| formula | space group | system | theory | density of states within about 0.4 eV of the Fermi level [states/eV per atom] |
|---|---|---|---|---|
| Ir3InB | R-3m, rhombohedral | Tl_In center, on 1 of 7 sublattice sites | PBEsol | 0.398 |